compound & system & theory & remark & energy change on reaction, starting from the free gas and the gas-free glass (negative when favoured) [eV] \\
\hline
amorphous SiBCN with 8% H (modelled as Si28B24N54C8H10) & reaction B-N + CH3OH → B-OCH3 + H-N of one molecule with one B-N bond, at one 1.45 Å bond picked for a low transition state, with the attacked B bonded to 3 N, and the leaving N to 1 H and 2 B at angles of 104° and 118° to the bond & r²SCAN on r²SCAN+rVV10 geometries & the same calculation in r2SCAN+rVV10 missed its lab check on reaction energies; the glass is a bond-switching model; this glass's gap and easiest reactions may be those of defects; the attacked bond doesn't fully break & -1.82 \\